Simulation summary

yttrium scandium gallium nitride (YScGaN$_{3}$) in #156 by PBEsol => hole mass (harmonic mean over directions) 0.615 m_e, shear modulus (Hill average) 81.12 GPa, Young's modulus (Hill average) 213.7 GPa, elastic constant C11 347.9 GPa, elastic constant C12 140.2 GPa
Tl$_{6}$NbAsSe$_{8}$ in #215, (001)-plane biaxial strain: -2% by PBE => calculated smallest direct gap 0.950 eV